Calculations on a Si dangling bond (backed by three Si, a centre of the Pb family) near the interface of interface between SiO2 and Si(001) in model 4 (1.3 Å from interface 1 on the Si side) with TASK (remark: one site in one model; shallow levels aren't counted) yield a stable charge state at the Si VBM of 0.00 e and a charge state of lowest formation energy at the Si conduction band minimum of -1 e.